Simulation summary

* Zn2AuAg3Mg2Ca2 (space group No. 5): DFT (PBEsol) density of electronic states g(E) within roughly 0.4 eV on either side of the Fermi level 0.457 states/eV per atom, largest normal-mode wavenumber at the simulation cell's Brillouin-zone center 249.2 cm^-1, mixing enthalpy with respect to I-4m2 CaMgAu2Zn and I-4m2 CaMgAg2Zn -1.935 meV/atom
* B3P2Bi (space group No. 156), in the B3P2Sb lattice: MVS density of electronic states g(E) within roughly 0.4 eV on either side of the Fermi level 0.072 states/eV per atom
* AlAuNb (space group No. 63): HSE06 hybrid DFT density of electronic states g(E) within roughly 0.4 eV on either side of the Fermi level 0.463 states/eV per atom
* Sb4Se3 (space group R-3m): PBEsol+D3(BJ) density of electronic states g(E) within roughly 0.4 eV on either side of the Fermi level 0.125 states/eV per atom
* NbCa5O6 (space group No. 12): WC density of electronic states g(E) within roughly 0.4 eV on either side of the Fermi level 0.473 states/eV per atom
* Co6NbHfSc4 (space group No. 139): DFT (PBEsol) density of electronic states g(E) within roughly 0.4 eV on either side of the Fermi level 0.752 states/eV per atom, degree of spin polarisation around EF 11.62 %, maximum site-projected spin moment 0.599 μB
* PdZr2 (space group No. 69): DFT (PBEsol) density of electronic states g(E) within roughly 0.4 eV on either side of the Fermi level 0.708 states/eV per atom
* V3NbY4Si4 (space group No. 121), in the Sc4NbV3Si4 lattice: r2SCAN meta-GGA (remark: doubtful: two programs disagree under PBEsol) density of electronic states g(E) within roughly 0.4 eV on either side of the Fermi level 0.584 states/eV per atom
* Au2CuPt6La3 (space group No. 12): HSE06 hybrid DFT density of electronic states g(E) within roughly 0.4 eV on either side of the Fermi level 0.227 states/eV per atom, mixing enthalpy with respect to P4/mmm LaPt2Au and P4/mmm LaPt2Cu 2.842 meV/atom
* Al9Nb2W (space group No. 69): OFR2 density of electronic states g(E) within roughly 0.4 eV on either side of the Fermi level 0.331 states/eV per atom
* Pt2Ir2Ca4C3N (space group No. 69), in the Sr4Ir2Pt2C3N lattice: SG4 density of electronic states g(E) within roughly 0.4 eV on either side of the Fermi level 0.377 states/eV per atom
* Al2Co (space group P4/mmm): HISS density of electronic states g(E) within roughly 0.4 eV on either side of the Fermi level 0.237 states/eV per atom, largest normal-mode wavenumber at the simulation cell's Brillouin-zone center 429.8 cm^-1
* Al9Mo2Nb (space group No. 69): HSE06 hybrid DFT density of electronic states g(E) within roughly 0.4 eV on either side of the Fermi level 0.331 states/eV per atom
* TiBaP2 (space group No. 12): r2SCAN meta-GGA density of electronic states g(E) within roughly 0.4 eV on either side of the Fermi level 0.268 states/eV per atom
* Y2Co2Ga (space group Immm): WC density of electronic states g(E) within roughly 0.4 eV on either side of the Fermi level 0.911 states/eV per atom
* silver orthoarsenate (space group No. 218), ε_biax = +3% in the (001) plane: DFT-LDA density of electronic states g(E) within roughly 0.4 eV on either side of the Fermi level 0.309 states/eV per atom
* In4As3P (space group No. 221): r2SCAN meta-GGA density of electronic states g(E) within roughly 0.4 eV on either side of the Fermi level 0.488 states/eV per atom, largest normal-mode wavenumber at the simulation cell's Brillouin-zone center 194.7 cm^-1, mixing enthalpy with respect to Fm-3m InP and Fm-3m InAs 8.862 meV/atom
* yttrium dicarbide (space group No. 69): vdW-DF2 density of electronic states g(E) within roughly 0.4 eV on either side of the Fermi level 0.271 states/eV per atom
* strontium nickelate (space group No. 221): LAK density of electronic states g(E) within roughly 0.4 eV on either side of the Fermi level 0.814 states/eV per atom, maximum site-projected spin moment 0.751 μB
* Mo2SSe3 (space group No. 12): BEEF-vdW density of electronic states g(E) within roughly 0.4 eV on either side of the Fermi level 0.524 states/eV per atom
* Ga12Mn (space group No. 204): HSE06 hybrid DFT density of electronic states g(E) within roughly 0.4 eV on either side of the Fermi level 0.345 states/eV per atom, degree of spin polarisation around EF -7.87 %, maximum site-projected spin moment 4.133 μB
* Au2CuLa4Ge (space group No. 25): HSE06 hybrid DFT density of electronic states g(E) within roughly 0.4 eV on either side of the Fermi level 0.751 states/eV per atom, largest normal-mode wavenumber at the simulation cell's Brillouin-zone center 143.4 cm^-1, mixing enthalpy with respect to Pmm2 La4Au3Ge and Pmm2 La4Cu3Ge 0.009 meV/atom
* Ga4AgZnRh6 (space group No. 139): optB86b-vdW density of electronic states g(E) within roughly 0.4 eV on either side of the Fermi level 0.353 states/eV per atom
* W3Nb (space group No. 223): HISS density of electronic states g(E) within roughly 0.4 eV on either side of the Fermi level 0.550 states/eV per atom, largest normal-mode wavenumber at the simulation cell's Brillouin-zone center 267.5 cm^-1, ΔH_mix from the Pm-3n end members W and Nb 85.91 meV/atom
* Ti2ZrN3 (space group No. 155): SCAN+rVV10 density of electronic states g(E) within roughly 0.4 eV on either side of the Fermi level 0.336 states/eV per atom
* RhRu2Sc3 (space group No. 164): WC density of electronic states g(E) within roughly 0.4 eV on either side of the Fermi level 0.616 states/eV per atom
* Y4Te3Se5 (space group Fmm2): HSE06 hybrid DFT density of electronic states g(E) within roughly 0.4 eV on either side of the Fermi level 0.138 states/eV per atom
* tin sesquiselenide (space group No. 12): rVV10 density of electronic states g(E) within roughly 0.4 eV on either side of the Fermi level 0.494 states/eV per atom
* OsNb11 (space group No. 71), external pressure of 6 GPa: HISS density of electronic states g(E) within roughly 0.4 eV on either side of the Fermi level 0.834 states/eV per atom
* HfZr4TiN6 (space group P4mm): optB88-vdW density of electronic states g(E) within roughly 0.4 eV on either side of the Fermi level 0.359 states/eV per atom
* Ag2Cu3Sr (space group No. 44): r2SCAN+SOC density of electronic states g(E) within roughly 0.4 eV on either side of the Fermi level 0.384 states/eV per atom, mixing enthalpy with respect to F-43m SrAg5 and F-43m SrCu5 60.66 meV/atom
* BaGaSi (space group P-6m2): DFT-LDA density of electronic states g(E) within roughly 0.4 eV on either side of the Fermi level 0.497 states/eV per atom